DFT results

Compound	Symmetry	Case	Method	Remark	Formation energy from the elements [eV per atom]
InGaSe2	Pmm2	sheet, 1 layer	DFT (r2SCAN)	doubtful: it includes the strain energy of another functional's geometry	-0.65
SrTe	P63/mmc	-	hybrid DFT (HSE06)	-	-1.90
Hg2Mg5CdTe8	Pm	-	DFT (PBEsol)	-	-0.59
AlInSc	P-6m2	-	DFT (r2SCAN)	-	-0.43